Calculated properties

r²SCAN run on Cu in Fm-3m, Mn-B pair (Mn on Cu's site and interstitial B), 108-site supercell, 4.07 Å apart, sharing 1 host neighbour, B beside 6 Cu finished: relaxation volume difference ΔΩ_rel (pair minus sum of isolated defects) = 0.0 Å^3, largest shift in position of any host atom = 0.20 Å, net Bader charge of manganese = 0.72 e, minimum Mn-Cu distance = 2.51 Å, distance of the manganese atom from its nominal lattice position = 0.03 Å, net Bader charge of boron = -0.25 e
r²SCAN run on elemental ruthenium in P63/mmc, No. 194, defect pair formed by two off-centre Cl-on-Ru substitutionals, 96-site cell, d = 3.22 Å (sites 3.79 Å apart), no host neighbours in common, CN(Cl–Ru) = 3 for each Cl finished: relaxation volume difference ΔΩ_rel (pair minus sum of isolated defects) = 0.2 Å^3, largest shift in position of any host atom = 0.13 Å, net Bader charge of chlorine = -0.48 e, minimum Cl-Ru distance = 2.29 Å, distance of the chlorine atom from its nominal lattice position = 0.59 Å